First-principles data

With PBEsol, we obtain for K2PdC2 (space group #164) an average volume per atom of 23.5 Å3/atom. Calculations on LiFeO2 (space group #186) with PBE (remark: not the ground state) yield a cell parameter a of 2.940 Å, a length of lattice vector c of 10.03 Å, a density ρ of 4.192 g/cm3, an average nearest-neighbor distance of 2.065 Å, a distance from iron to the closest atom in its first coordination shell of 2.050 Å and a largest Fe–ligand distance in the first coordination shell of 2.059 Å. In the lab, LiFeO2 (cubic, Fm-3m) shows a density of 4.368 g/cm³ (single crystal). With PBEsol, we obtain for ordered SrHf0.5Ti0.5O3 (space group #87) (-1% (001) biaxial strain) a cell parameter a of 5.544 Å, a length of lattice vector c of 8.094 Å, a density ρ of 6.642 g/cm3, an average nearest-neighbor distance of 2.087 Å, a distance from titanium to the closest atom in its first coordination shell of 1.942 Å and a largest Ti–ligand distance in the first coordination shell of 1.981 Å. With PBEsol, we obtain for KLaZr2O6 (space group #123) (remark: without LO-TO splitting) a highest-frequency Γ mode without LO–TO splitting of 757 cm-1.